Computed values

BiSbTe3 (#160), free-standing 2D crystal, 2 layers; r²SCAN+rVV10 (remark: doubtful); ionization potential (IP) 5.00 eV